Calculated properties

compound  space group  case  method  highest principal lattice thermal conductivity (LTC) at 300 K from an r2SCAN phonon BTE calculation [W/(m·K)]  direction-averaged phonon thermal conductivity of the isotopically pure crystal at 300 K from the Boltzmann transport equation with r2SCAN [W/(m·K)]  Γ_4ph/Γ_total of heat-carrying phonons at 300 K (r2SCAN, BTE) [%]  phonon mean-free-path at a normalised accumulated thermal conductivity of 0.5 at 300 K (Peierls–Boltzmann equation, r²SCAN) [nm]  lattice thermal conductivity along the a axis at 300 K from the Boltzmann transport equation with r2SCAN [W/(m·K)]  lattice thermal conductivity along the b axis at 300 K (BTE, r2SCAN) [W/(m·K)]
NaGeB₃  No. 166  temperature: 300  r2SCAN meta-GGA  15.29  14.45  18.7  53.4  15.29  15.29